Compound & Theory & Remark & Migration energy of the Ti–vacancy pair on Ru sites along [1-210] [eV] & Migration energy of the Ti–vacancy pair on Ru sites along [10-1-1] [eV] & Ti interstitial(cy) migration barrier along [1-210] [eV] \\
\hline
Ti diffusion along the (10-12)[1-210] symmetric tilt grain boundary in hcp Ru & PBEsol & the same calculation in r2SCAN missed its lab check & 2.28 & 2.83 & 0.53 \\